Calculated properties

Compound; System; Functional; Remark; Vacuum-level shift upon adsorption (vs. the adsorbate-free surface) [eV]
amorphous SiO2 with 4.1 OH per nm²; reacted Ta(NMe2)5 (turned into C10H31N5Ta (with H from the slab, on O)), coverage 0.69 per nm²; r²SCAN on r²SCAN+rVV10 geometries; "one small patch, and a learned potential made the glass; the surface is metastable, as it has a lower form; other products may be lower"; -0.49
bare monoclinic HfO2(001); reacted HF (split into F (on Hf) and H (on O)), coverage 0.95 per nm²; r²SCAN on r²SCAN+rVV10 geometries; "the surface is metastable, as it has a lower form; other products may be lower"; 0.26